Si [Fd-3m], ordered alloy with B on 1 of 32 Si sites, neutral Si31B cell of symmetry I-43m, in tension along [111], other stresses relaxed by r2SCAN meta-GGA -> separation of the silicon–boron neighbours most extended by the load at 0% applied tensile strain 2.069 Å, separation of the silicon–boron neighbours most extended by the load at 1% applied tensile strain 2.082 Å, separation of the silicon–boron neighbours most extended by the load at 2.5% applied tensile strain 2.099 Å, separation of the silicon–boron neighbours most extended by the load at 5% applied tensile strain 2.135 Å, separation of the silicon–boron neighbours most extended by the load at 7.5% applied tensile strain 2.184 Å, separation of the silicon–boron neighbours most extended by the load at 10% applied tensile strain 2.242 Å